W2Co3Ge (space group P63/mmc) / DFT-PBEsol / shear modulus μ: 151 GPa / modulus of elasticity in tension: 388 GPa
HfFe2Si2 (space group I4/mmm) / DFT-r2SCAN / shear modulus μ: 78 GPa / modulus of elasticity in tension: 203 GPa
Ni5BeGa2B2 (space group P4/mbm) / DFT-r2SCAN / shear modulus μ: 62 GPa / modulus of elasticity in tension: 168 GPa
LuZr2As3 (space group P-3m1) / DFT-r2SCAN / shear modulus μ: 69 GPa / modulus of elasticity in tension: 171 GPa
La2SnO (space group Cmcm) / DFT-r2SCAN / shear modulus μ: 32 GPa / modulus of elasticity in tension: 82 GPa
V4SiO6 (space group Pnma) / r2SCAN+U / shear modulus μ: 112 GPa / modulus of elasticity in tension: 279 GPa
ZnGa2Se2S2 (space group P-42m) / r2SCAN+rVV10 / shear modulus μ: 30 GPa / modulus of elasticity in tension: 77 GPa
Pd3Zn23 (space group P-6) / DFT-r2SCAN / shear modulus μ: 45 GPa / modulus of elasticity in tension: 119 GPa
BaTi15C12O6 (space group C2/m) / DFT-r2SCAN / shear modulus μ: 84 GPa / modulus of elasticity in tension: 215 GPa
Se16O31 (space group C2) / r2SCAN+rVV10 / shear modulus μ: 15 GPa / modulus of elasticity in tension: 39 GPa
ordered Mg0.75Zn0.25O (space group I-43m) / DFT-r2SCAN / shear modulus μ: 115 GPa / modulus of elasticity in tension: 282 GPa
Sr3Pd3AlH12 (space group R-3m) / DFT-r2SCAN / shear modulus μ: 31 GPa / modulus of elasticity in tension: 81 GPa
CsSc3Sb2Te2 (space group R-3m) / r2SCAN+rVV10 / shear modulus μ: 28 GPa / modulus of elasticity in tension: 70 GPa
In4AlN5 (space group P21) / DFT-r2SCAN / shear modulus μ: 68 GPa / modulus of elasticity in tension: 179 GPa
Sc5Ir4Ga (space group Cmmm) / DFT-r2SCAN / shear modulus μ: 75 GPa / modulus of elasticity in tension: 194 GPa
K2S11 (space group C2) / r2SCAN+rVV10 / shear modulus μ: 5 GPa / modulus of elasticity in tension: 12 GPa
LaOsAl2 (space group Cmcm) / DFT-PBEsol / shear modulus μ: 30 GPa / modulus of elasticity in tension: 80 GPa
Ti3V2Re4Pd (space group P4/mmm) / DFT-r2SCAN / shear modulus μ: 109 GPa / modulus of elasticity in tension: 285 GPa
Ge2S3 (space group P21/c) / DFT-r2SCAN / shear modulus μ: 9 GPa / modulus of elasticity in tension: 22 GPa; vs expt.: Ge2S3 (amorphous): shear modulus = 10.46 GPa (glass, listed for glass transition range)
Cs2WO4 (caesium tungstate) (space group Pnma) / DFT-r2SCAN / shear modulus μ: 6 GPa / modulus of elasticity in tension: 16 GPa
NaLaO(SO4) (space group P21/c) / DFT-r2SCAN / shear modulus μ: 28 GPa / modulus of elasticity in tension: 74 GPa
TiTaB3 (space group Cmcm) / DFT-PBEsol / shear modulus μ: 245 GPa / modulus of elasticity in tension: 570 GPa
Li4Ho3ScTe8 (space group R-3m) / r2SCAN+rVV10 / shear modulus μ: 25 GPa / modulus of elasticity in tension: 61 GPa
K3Hf6N8 (space group P-31m) / DFT-r2SCAN / shear modulus μ: 78 GPa / modulus of elasticity in tension: 194 GPa
Bi2HgO4 (space group P21/c) / r2SCAN+rVV10 / shear modulus μ: 14 GPa / modulus of elasticity in tension: 36 GPa
Rh2NbGa (space group I4/mmm) / DFT-r2SCAN / shear modulus μ: 77 GPa / modulus of elasticity in tension: 208 GPa
Zr2NiSi4SbTe (space group I4mm) / DFT-r2SCAN / shear modulus μ: 75 GPa / modulus of elasticity in tension: 182 GPa
NaRh4Si3 (space group P4/mmm) / DFT-r2SCAN / shear modulus μ: 52.7 GPa / modulus of elasticity in tension: 141 GPa
Ge2BrF3 (space group P212121) / r2SCAN+rVV10 / shear modulus μ: 7 GPa / modulus of elasticity in tension: 17 GPa
CsCuMo3O10 (space group P21/m) / r2SCAN+U / shear modulus μ: 18 GPa / modulus of elasticity in tension: 50 GPa
Al7O9 (space group C2/m) / DFT-r2SCAN / shear modulus μ: 75 GPa / modulus of elasticity in tension: 189 GPa
Sc3TaC4 (space group Pm-3m) / DFT-r2SCAN / shear modulus μ: 130 GPa / modulus of elasticity in tension: 322 GPa